First-principles data

Crystal & Case & Method & Remark & Result \\
\hline
gaseous SiEt(NMe2)3 & name: tris(dimethylamino)(ethyl)silane & G0W0@ωB97X-D3(BJ)//ωB97X-D3(BJ) & - & E$_B$ of occupied level 13 (numbered from the HOMO, degenerate levels grouped) 14.7 eV; E$_B$ of occupied level 14 (numbered from the HOMO, degenerate levels grouped) 14.9 eV; E$_B$ of occupied level 15 (numbered from the HOMO, degenerate levels grouped) 15.3 eV; E$_B$ of occupied level 16 (numbered from the HOMO, degenerate levels grouped) 15.6 eV; E$_B$ of occupied level 17 (numbered from the HOMO, degenerate levels grouped) 16.0 eV; E$_B$ of occupied level 18 (numbered from the HOMO, degenerate levels grouped) 17.1 eV \\
gaseous RuCpEt(CO) & name: carbonyl(cyclopentadienyl)(ethyl)ruthenium & G0W0@ωB97X-D3(BJ)//ωB97X-D3(BJ) & not checked against measurements & E$_B$ of occupied level 13 (numbered from the HOMO, degenerate levels grouped) 14.8 eV; E$_B$ of occupied level 14 (numbered from the HOMO, degenerate levels grouped) 14.9 eV; E$_B$ of occupied level 15 (numbered from the HOMO, degenerate levels grouped) 15.8 eV; E$_B$ of occupied level 16 (numbered from the HOMO, degenerate levels grouped) 17.8 eV; E$_B$ of occupied level 17 (numbered from the HOMO, degenerate levels grouped) 17.9 eV; E$_B$ of occupied level 18 (numbered from the HOMO, degenerate levels grouped) 18.2 eV \\
gaseous GeH2(CF3) & name: dihydrido(trifluoromethyl)germanium & G0W0@ωB97X-D3(BJ)//ωB97X-D3(BJ) & not checked against measurements & E$_B$ of occupied level 13 (numbered from the HOMO, degenerate levels grouped) 23.4 eV; E$_B$ of occupied level 14 (numbered from the HOMO, degenerate levels grouped) 38.1 eV; E$_B$ of occupied level 15 (numbered from the HOMO, degenerate levels grouped) 40.6 eV \\
gaseous Ti(OtBu)2 & name: bis(tert-butoxo)titanium & G0W0@ωB97X-D3(BJ)//ωB97X-D3(BJ) & not checked against measurements & E$_B$ of occupied level 13 (numbered from the HOMO, degenerate levels grouped) 17.9 eV; E$_B$ of occupied level 14 (numbered from the HOMO, degenerate levels grouped) 18.4 eV; E$_B$ of occupied level 15 (numbered from the HOMO, degenerate levels grouped) 22.3 eV; E$_B$ of occupied level 16 (numbered from the HOMO, degenerate levels grouped) 24.5 eV; E$_B$ of occupied level 17 (numbered from the HOMO, degenerate levels grouped) 29.6 eV \\
gaseous MoCl2I & name: dichloroiodomolybdenum & G0W0@ωB97X-D3(BJ)//ωB97X-D3(BJ) & not checked against measurements & E$_B$ of occupied level 13 (numbered from the HOMO, degenerate levels grouped) 13.7 eV; E$_B$ of occupied level 14 (numbered from the HOMO, degenerate levels grouped) 13.9 eV; E$_B$ of occupied level 15 (numbered from the HOMO, degenerate levels grouped) 21.2 eV; E$_B$ of occupied level 16 (numbered from the HOMO, degenerate levels grouped) 25.0 eV \\
gaseous ZrCp(OH)3 & name: (cyclopentadienyl)trihydroxozirconium & G0W0@ωB97X-D3(BJ)//ωB97X-D3(BJ) & not checked against measurements & E$_B$ of occupied level 13 (numbered from the HOMO, degenerate levels grouped) 27.2 eV; E$_B$ of occupied level 14 (numbered from the HOMO, degenerate levels grouped) 29.2 eV; E$_B$ of occupied level 15 (numbered from the HOMO, degenerate levels grouped) 37.0 eV \\
gaseous GeMe2Et & name: ethyldimethylgermanium & G0W0@ωB97X-D3(BJ)//ωB97X-D3(BJ) & not checked against measurements & E$_B$ of occupied level 13 (numbered from the HOMO, degenerate levels grouped) 20.2 eV; E$_B$ of occupied level 14 (numbered from the HOMO, degenerate levels grouped) 22.0 eV; E$_B$ of occupied level 15 (numbered from the HOMO, degenerate levels grouped) 22.5 eV; E$_B$ of occupied level 16 (numbered from the HOMO, degenerate levels grouped) 24.0 eV \\
gaseous Si(OEt) & name: ethoxosilicon & G0W0@ωB97X-D3(BJ)//ωB97X-D3(BJ) & not checked against measurements & E$_B$ of occupied level 13 (numbered from the HOMO, degenerate levels grouped) 24.6 eV; E$_B$ of occupied level 14 (numbered from the HOMO, degenerate levels grouped) 31.4 eV \\
gaseous B(OEt)2 & name: diethoxoboron & G0W0@ωB97X-D3(BJ)//ωB97X-D3(BJ) & not checked against measurements & E$_B$ of occupied level 13 (numbered from the HOMO, degenerate levels grouped) 17.2 eV; E$_B$ of occupied level 14 (numbered from the HOMO, degenerate levels grouped) 18.0 eV; E$_B$ of occupied level 15 (numbered from the HOMO, degenerate levels grouped) 21.0 eV; E$_B$ of occupied level 16 (numbered from the HOMO, degenerate levels grouped) 24.5 eV; E$_B$ of occupied level 17 (numbered from the HOMO, degenerate levels grouped) 31.3 eV; E$_B$ of occupied level 18 (numbered from the HOMO, degenerate levels grouped) 32.1 eV \\
gaseous Cu(PF3) & name: (trifluorophosphine)copper & G0W0@ωB97X-D3(BJ)//ωB97X-D3(BJ) & not checked against measurements & E$_B$ of occupied level 13 (numbered from the HOMO, degenerate levels grouped) 40.5 eV \\
gaseous Ge(Me-amd)2 & name: bis(N,N'-dimethylacetamidinato)germanium & G0W0@ωB97X-D3(BJ)//ωB97X-D3(BJ) & - & E$_B$ of occupied level 13 (numbered from the HOMO, degenerate levels grouped) 15.9 eV; E$_B$ of occupied level 14 (numbered from the HOMO, degenerate levels grouped) 16.2 eV; E$_B$ of occupied level 15 (numbered from the HOMO, degenerate levels grouped) 16.4 eV; E$_B$ of occupied level 16 (numbered from the HOMO, degenerate levels grouped) 16.9 eV; E$_B$ of occupied level 17 (numbered from the HOMO, degenerate levels grouped) 17.7 eV \\
gaseous Ru(CO)3(CNMe) & name: tricarbonyl(methyl isocyanide)ruthenium & G0W0@ωB97X-D3(BJ)//ωB97X-D3(BJ) & not checked against measurements & E$_B$ of occupied level 13 (numbered from the HOMO, degenerate levels grouped) 18.6 eV; E$_B$ of occupied level 14 (numbered from the HOMO, degenerate levels grouped) 19.1 eV; E$_B$ of occupied level 15 (numbered from the HOMO, degenerate levels grouped) 25.6 eV; E$_B$ of occupied level 16 (numbered from the HOMO, degenerate levels grouped) 30.5 eV; E$_B$ of occupied level 17 (numbered from the HOMO, degenerate levels grouped) 33.9 eV \\
gaseous HfCl3(OPh) & name: trichloro(phenoxo)hafnium & G0W0@ωB97X-D3(BJ)//ωB97X-D3(BJ) & not checked against measurements & E$_B$ of occupied level 13 (numbered from the HOMO, degenerate levels grouped) 14.7 eV; E$_B$ of occupied level 14 (numbered from the HOMO, degenerate levels grouped) 14.9 eV; E$_B$ of occupied level 15 (numbered from the HOMO, degenerate levels grouped) 15.4 eV; E$_B$ of occupied level 16 (numbered from the HOMO, degenerate levels grouped) 16.0 eV; E$_B$ of occupied level 17 (numbered from the HOMO, degenerate levels grouped) 16.8 eV; E$_B$ of occupied level 18 (numbered from the HOMO, degenerate levels grouped) 18.0 eV \\
gaseous Fe(CO)2(NO) & name: dicarbonyl(nitrosyl)iron & G0W0@ωB97X-D3(BJ)//ωB97X-D3(BJ) & not checked against measurements; spin-contaminated & E$_B$ of occupied level 13 (numbered from the HOMO, degenerate levels grouped) 16.0 eV; E$_B$ of occupied level 14 (numbered from the HOMO, degenerate levels grouped) 16.4 eV; E$_B$ of occupied level 15 (numbered from the HOMO, degenerate levels grouped) 16.5 eV; E$_B$ of occupied level 16 (numbered from the HOMO, degenerate levels grouped) 16.9 eV; E$_B$ of occupied level 17 (numbered from the HOMO, degenerate levels grouped) 19.5 eV; E$_B$ of occupied level 18 (numbered from the HOMO, degenerate levels grouped) 20.4 eV \\
gaseous IrCl(NH2) & name: amidochloroiridium & G0W0@ωB97X-D3(BJ)//ωB97X-D3(BJ) & not checked against measurements; a ground state's spin is unsure & E$_B$ of occupied level 13 (numbered from the HOMO, degenerate levels grouped) 16.2 eV; E$_B$ of occupied level 14 (numbered from the HOMO, degenerate levels grouped) 17.7 eV; E$_B$ of occupied level 15 (numbered from the HOMO, degenerate levels grouped) 24.3 eV; E$_B$ of occupied level 16 (numbered from the HOMO, degenerate levels grouped) 27.5 eV \\
gaseous SeH(NHtBu) & name: (tert-butylamido)hydridoselenium & G0W0@ωB97X-D3(BJ)//ωB97X-D3(BJ) & - & E$_B$ of occupied level 13 (numbered from the HOMO, degenerate levels grouped) 18.5 eV \\